First-principles data

Compound, System, Functional, Remark, Atomic s spin population ρ_s in the PAW sphere [electrons], p-projected spin density integrated over the atomic PAW sphere [electrons], Spin-up minus spin-down d occupation in the atom's PAW sphere [electrons]
am-InGaZnO₄, "Ga atom (neighbours O at 1.81, 1.83 and 1.83 Å; nearest metal Zn at 2.54 Å; 2.81 Å from the defect) with the most spin in its sphere at an O vacancy holding one H (charge 0; as H on metal; the missing O was bonded to 1 Ga and 2 Zn; nearest metals Zn at 1.9 Å, Ga at 1.9 Å, Zn at 2.2 Å, Ga at 2.8 Å and Zn at 2.9 Å)", LAK on r²SCAN geometries, a learned potential made the glass; the structure isn't a minimum in HSE06; this form is never the stable one in HSE06, 0.050, 0.094, 0.019